Calculated properties

With r2SCAN+U, we obtain for vanadium(IV) oxide [P4/ncc] an electron eff. mass (ab plane) of 2.8 m_e.